Computed values

| crystal | space group | case | method | remark | result |
|---|---|---|---|---|---|
| V_O with added N near the a-SiO2/a-InGaZnO4 interface (model 2) | - | depth in a-SiO2 = 1.7 Å, relative to interface 1 | HISS | one site in one model; not checked against measurements | nitrogen binding energy (positive when bound, relative to the free atom) for a charge-conserving reaction at q = 0 5.70 eV; binding energy of N relative to a free N atom (positive if bound), Fermi level at the CBM of amorphous InGaZnO4 6.09 eV |
| the reaction Co(acac)3* + H* → Co(acac)2* + Hacac* on Al/Co-terminated CoAl(110) | - | Hacac: acetylacetone (enol), acac: acetylacetonate | harmonic transition-state theory on RPBE//rev-vdW-DF2 | a lower minimum lies just before the saddle; DFT didn't follow the whole path | log10 of the forward rate constant in site⁻¹ s⁻¹ at 200 °C and unit coverages -0.7; log10 of the forward rate constant in site⁻¹ s⁻¹ at 300 °C and unit coverages 1.7; log10 of the forward rate constant in site⁻¹ s⁻¹ at 400 °C and unit coverages 3.5 |
| adsorbate-free Ru(0001) | - | surface Ru atom (bonded to 9 Ru, and to Cl and Sn of the adsorbate; level with the adsorbate-free surface's top heavy atom) beside reacted SnCl4 (split into Sn (on Ru) and 4 × Cl (on Ru)), 0.99 nm⁻² coverage | RPBE ΔSCF on r2SCAN+rVV10 geometries | its lab check passed, but had no case like this; other products may be lower | binding energy E_b of the ruthenium 3d5/2 level with respect to the Fermi energy after calibration to one experimental line 279.71 eV; XPS chemical shift of Ru 3d5/2 from the substrate component -0.29 eV |
| short-circuited Al(111)/wurtzite Al0.67Sc0.33N(0001)/Al(111) capacitor | - | 12 cation layers thick, ordered alloy with minority cations in zigzag chains, fcc Al strained to match the film, abrupt interfaces, single domain | r2SCAN+rVV10 | not checked against measurements | average out-of-plane polar displacement of cations relative to anions in the bulk 0.50 Å |
| amorphous SiO2 with 4.1 OH per 100 Å² of surface | - | reaction O-[C5H13O2Si]* + Ru(EtCp)2 → O-Ru(EtCp)* + [C5H13O2Si]EtCp (Ru(EtCp)2 = bis(ethylcyclopentadienyl)ruthenium) at a full inhibitor layer of trimethoxy(propyl)silane (bound by Si(nPr)(OMe)3 + H* → SiC5H13O2* + CH4O; 2.8 per nm²), less one molecule per cell,, 10 Pa gas pressure, 1.45 nm² cell | transition-state theory on rev-vdW-DF2//r2SCAN+rVV10 | not checked against measurements; from a constrained structure, not a true saddle; one patch of a glass that a learned potential made; the slab has a lower form; with estimated vibrations | log10 of the rate constant from the adsorbed state in s⁻¹ at 250 °C -38.6 |
| amorphous TiO2 with 4.1 OH per 100 Å² of surface | - | MoCl5 adsorbed on a full inhibitor layer of acetylacetone (enol) (bound by Hacac + OH* → C5H7O2* + H2O; 2.0 per nm²), A = 1.46 nm² per cell | r2SCAN+rVV10 | not checked against measurements; includes a rearrangement of the surface; one patch of a glass that a learned potential made | molecular adsorption energy, E(surface + molecule) − E(surface) − E(molecule) -0.89 eV |
| the reaction CH2OH* → CH2* + OH* on Rh(111) | - | - | r2SCAN+rVV10//rev-vdW-DF2 | not checked against measurements; the slab's lower magnetic state isn't used | reaction energy at infinite separation of the adsorbed species -0.44 eV |
| CH3 adsorbed on Cu(111) | - | in-plane cell area 0.9 nm² | RPBE//rev-vdW-DF2 | a forced packing, past saturation | average adsorption energy per adsorbate at a coverage of 12.2 nm⁻² (negative if bound) -0.14 eV |
| isolated system of one neutral helium atom and one neutral cobalt atom | - | lowest-lying state found, measured from the free-atom dissociation limit | scalar-relativistic Hartree-Fock | not checked against measurements | energy relative to the separated atoms at R = 2 Å 0.853 eV; energy relative to the separated atoms at R = 2.2 Å 0.571 eV; energy relative to the separated atoms at R = 2.4 Å 0.378 eV; energy relative to the separated atoms at R = 2.6 Å 0.246 eV; energy relative to the separated atoms at R = 2.8 Å 0.159 eV |
| first transition state in the aqueous cleavage of the Ga-P bond of Ga(OH)2(H2O)-PH2 (a cluster model of GaP) by acetic acid | - | 3 further explicit waters, etchant at 1 mol/L, a path on which the metal first binds the new group; at this point: Ga-O forms | B3LYP-D4/C-PCM | - | d(Ga–P) for the bond to the leaving group 2.324 Å; imaginary frequency (absolute value) 107 cm^-1; internuclear distance of the nascent Ga–O bond 2.674 Å; ∠(forming bond, bond to LG) 84 deg |
| bare W(110) versus amorphous Si3N4 with 4.3 NH2 and 4.3 NH per nm² | - | initial uptake of SiH3(NSi2H6) after the inhibitor aniline (100 Pa; a layer with a one-molecule gap in each cell wherever it stays), precursor at 10 Pa | transition-state theory on rev-vdW-DF2//r2SCAN+rVV10 (no better than guessing on published processes) | this method missed its lab check on sticking probabilities; first steps on ideal surfaces, not a film's selectivity; one patch of a glass that a learned potential made; the slab has a lower form; this approach missed its lab check on selectivity; uptake on Si3N4 may be too low; uptake on W(110) may be too high | base-10 logarithm of the uptake rate on W(110) relative to Si3N4 at 150 °C 9.9; base-10 logarithm of the uptake rate on W(110) relative to Si3N4 at 250 °C 9.0; base-10 logarithm of the uptake rate on W(110) relative to Si3N4 at 350 °C 8.4 |
| the reaction MoO2Br2* + H* → MoO2Br* + HBr* on Mo(111) | - | - | harmonic transition-state theory on rev-vdW-DF2 | this method missed its lab check on barriers; probably too high; no saddle, and the path may rise further | log10 of the forward rate constant in site⁻¹ s⁻¹ at 200 °C and unit coverages -9.3; log10 of the forward rate constant in site⁻¹ s⁻¹ at 300 °C and unit coverages -5.0; log10 of the forward rate constant in site⁻¹ s⁻¹ at 400 °C and unit coverages -2.1; log10 of the backward rate constant in site⁻¹ s⁻¹ at 300 °C and unit coverages 11.0 |
| substitutional H on an O site in amorphous gallium zinc oxide (Ga/Zn = 2/1) | - | averaged over 12 sites with neighbourhood 2 Ga + 1 Zn | hybrid DFT (HSE06) | a learned potential made the glass; not checked against measurements; the RPA puts such levels lower in energy; some of its traps are shallow in r2SCAN, and may ionise in a larger cell | (+/−) transition level below the conduction band -0.27 eV; E_C − ε(+1/-1) after any downhill hop in each charge state -0.31 eV |
| hydroxylated (-111) face of monoclinic-phase HfO2 bearing 2.3 terminal and 2.3 bridging OH groups per square nanometer | - | surface O atom (bonded to 3 Hf, and to Ta of the adsorbate; 1.0 Å below the adsorbate-free surface's top heavy atom) beside the adsorbed product of the step O-H* + TaCl5 → O-TaCl4* + HCl, 0.76 nm⁻² coverage | PBEsol ΔSCF on r2SCAN+rVV10 geometries | its lab check passed, but had no case like this; the product may have lower forms | O 1s binding energy (referenced to the vacuum level of the adsorbate-free surface, calibrated to one measured line) 535.61 eV; XPS chemical shift of O 1s from the substrate component 0.26 eV |
| antipolar orthorhombic (Pbca) Hf0.5Zr0.5O2 with Y on 6.25% of the cation sites and Ta on 6.25% of the cation sites | - | stress-free, one quasi-random Hf14Zr14Y2Ta2O64 cell | r2SCAN+rVV10 | not checked against measurements | short lattice constant of the pseudocubic cell 5.022 Å; intermediate pseudocubic lattice parameter 5.076 Å; max(a_pc, b_pc, c_pc) 5.242 Å |
| oxygen interstitial defect in a-In-Zn-O, In/Zn = 2/1 | - | site relaxing to a peroxide at q = 0, d(O–In) = 2.17, 2.18 Å on the first O and 2.14, 2.26 Å on the second, E_F = E_CBM, μ_O = ½E(O2) | hybrid DFT (HSE06) | a learned potential made the glass; not checked against measurements, and a related check on crystals missed; a single hole may be bound too weakly; one site in one model | E_f (q = -1) 0.57 eV |
| interstitial H in amorphous InGaZnO4 of low density (5.53 g/cm³) | - | mean over sites | HISS | a learned potential made the glass; leaves out levels buried in the valence band, so may be too shallow | occupied Kohn-Sham level of H relative to the CBM, charge state -1 -2.85 eV |
| carborundum (SiC) | F-43m, #216 | substitutional Hf on the Si site at the (111) intrinsic stacking fault, charge state 0 | PBEsol on rescaled r2SCAN geometries (VASP) | not checked against measurements | segregation energy at the site closest to the fault plane (negative = bound) -0.151 eV; segregation energy at the lowest-energy site near the fault (negative = bound) -0.173 eV |
| In-N bond breaking by F⁻(aq) in InN modeled as an In(OH)F(H2O)-NHIn(OH)2(H2O) cluster | - | 1 M etchant, 3 more waters treated explicitly, bond from the metal to the incoming group forms first | LC-ωPBE-D3(BJ)/SMD//B3LYP-D4 | this method missed its lab check; includes the metal's uptake of water; the metal may hold too few waters; forms with a further bridge, which can be much lower, were left out | Gibbs free energy of association of the separated reactants into the reactant complex at 25 °C -4.4 kJ mol⁻¹; ΔG of TS1 for In-F bond formation at 25 °C with respect to the separate reactants 25.6 kJ mol⁻¹; Gibbs free energy of the intermediate (bond intact, new non-water ligand on the metal) relative to the separated reactants at 25 °C -11.6 kJ mol⁻¹; ΔG‡(TS2) with respect to the separated reactants for In–N bond scission at 25 °C 55.0 kJ mol⁻¹; relative Gibbs energy of the post-reaction complex (25 °C, separated reactants as zero) -13.9 kJ mol⁻¹ |
| a-InGaZnO (In:Ga:Zn = 1:2:1) | - | interstitial H (charge 0; as unbonded H; nearest metals Zn at 2.3 Å, Ga at 2.5 Å, Zn at 2.7 Å, Ga at 2.7 Å and In at 2.7 Å) | DFT (r2SCAN) | not checked against measurements; a learned potential made the glass; this form is never the stable one in HSE06 | standard deviation of the full EPR spectrum due to In, Ga and H hyperfine splittings 28.3 mT; square root of the second central moment of the full EPR spectrum due to In, Ga and H hyperfine interactions without the nucleus contributing most 17.2 mT; spin PR (fraction of the ~170-atom supercell) 0.020 |
| a free-standing (001) film of 2 cation layers cut from monoclinic (P21/c) Hf0.5Zr0.5O2 | - | Hf and Zr in alternate planes, with 2 H2O taken up on each face per 27 Å² cell | PBEsol on r2SCAN+rVV10 geometries | not checked against measurements | energy measured from the monoclinic (P21/c) bulk and a reservoir of free H2O at 0 K -102.3 meV per cation; polymorph energy of the bulk from which the slab was cut, measured from the monoclinic (P21/c) bulk 0.1 meV per cation |
| TiN | Fm-3m | in tension along [221], other stresses relaxed | DFT (r2SCAN) | past the first instability in r2SCAN | elastic strain energy per atom under a tensile strain of 15% 247.6 meV per atom; elastic strain energy per atom under a tensile strain of 17.5% 320.3 meV per atom; elastic strain energy per atom under a tensile strain of 20% 396.0 meV per atom; elastic strain energy per atom under a tensile strain of 22.5% 474.0 meV per atom; elastic strain energy per atom under a tensile strain of 25% 553.6 meV per atom; elastic strain energy per atom under a tensile strain of 27.5% 634.1 meV per atom |
| a single Ru adatom on monolayer MoS2 under 1.5% of biaxial tension | - | - | r2SCAN+rVV10 | this method missed its lab check on barriers | adatom migration barrier for hopping in the most favourable direction 0.830 eV |
| short-circuited Pt(111)/wurtzite Al0.67Sc0.33N(0001)/Pt(111) capacitor | - | 8 cation planes thick, ordered alloy with zigzag chains of the rarer cation, at +2% biaxial strain, fcc Pt strained to fit the film, abrupt single-domain model | spin-polarized r2SCAN+rVV10 on geometries relaxed without spin | the same calculation in HSE06 missed its lab check | electron Schottky barrier height with polarization pointing away from the interface 1.61 eV; conduction-band offset from the electrode Fermi level (P toward the interface) 1.70 eV; p-type Schottky barrier with polarisation pointing away from the interface 1.17 eV; hole barrier height for polarization directed toward the interface 1.07 eV |
| amorphous Si3N4 with 4.3 NH2 and 4.3 NH per nm² | - | tricarbonyl(trimethylenemethane)ruthenium adsorbed on a full inhibitor layer of butanal (bound by butanal → C4H8O*; 0.9 per nm²), 1.16 nm² cell | transition-state theory on r2SCAN+rVV10 | not checked against measurements; one patch of a glass that a learned potential made; the slab has a lower form; with estimated vibrations | Arrhenius desorption activation energy of the intact molecule at 250 °C 0.64 eV; log10 A (s⁻¹), molecular desorption, 250 °C 17.6; common logarithm of k_des in s⁻¹ for the molecularly adsorbed species leaving intact at 150 °C 9.9; common logarithm of k_des in s⁻¹ for the molecularly adsorbed species leaving intact at 250 °C 11.4; common logarithm of k_des in s⁻¹ for the molecularly adsorbed species leaving intact at 350 °C 12.3 |
| one Pt atom on free-standing pristine monolayer MoS2 in the 1H phase, under 4% biaxial tension | - | relaxed adsorbed position, 81 atoms per periodic cell of the sheet | HSE06+rVV10 on r2SCAN+rVV10 geometries | - | HOMO energy referenced to vacuum at the atom-bearing face -5.98 eV; lowest unoccupied level relative to vacuum on the atom side -4.81 eV |
| aluminum replacing one titanium atom 1.0 Å below the silicon-terminated (021) face of C49-TiSi2 | - | axes a < c < b, Al relaxes off the site | rev-vdW-DF2 | this method missed its lab check on pure metals; the real surface would probably be partly covered by its own adatoms | formation energy of substitutional Al on the Ti site (referenced to the elemental solids) 2.06 eV |
| gaseous TiOBr2 | - | name: dibromooxotitanium | ωB97M-V without VV10//ωB97X-D3(BJ) | not checked against measurements | static isotropic electronic polarizability α_iso 11.8 Å3 |
| rhombohedral YOF | R-3m | La on Y's site, with the pure elements as reservoirs | hybrid DFT (HSE06) | a hybrid suits this metal reservoir poorly; not checked against measurements | E_form (E_F at midgap) 0.50 eV; favoured charge state with the Fermi energy at the middle of the band gap 0.00 e; formation energy at the VBM for charge state 0 0.50 eV; formation energy at the VBM for charge state -1 6.66 eV |
| a-InGaZnO (In:Ga:Zn = 4:1:1) | - | O atom (bonded to 1 In, 1 Ga and 2 Zn; 3.65 Å from the defect) at an O vacancy (charge +2; the missing O was bonded to 3 In and 1 Zn; nearest metals In at 2.3 Å, In at 2.4 Å, In at 2.4 Å, Zn at 2.7 Å and Ga at 3.6 Å) | LAK on r2SCAN geometries | such values missed their lab check; a learned potential made the glass; includes a lasting rearrangement of the glass | NQCC C_Q for ¹⁷O -2.45 MHz |
| aqueous conversion of [ZrF(OH)(H2O)6]²⁺ (dodecahedral, singlet) to [ZrF(OH)(H2O)4]²⁺ (octahedral, singlet) | - | water in the balanced reaction taken as liquid | ωB97M-V/SMD//B3LYP-D4 with no outer waters | not checked against measurements | standard Gibbs energy change at 25 °C 5.2 kJ mol⁻¹ |
| gas-phase dissociation RhCp(C2Me2)(CO)⁺ → Rh(C2Me2)(CO)⁺ + Cp | - | C2Me2: 2-butyne | ωB97M-V//ωB97X-D3(BJ) | not checked against measurements | ΔE of dissociation at 0 K 3.47 eV |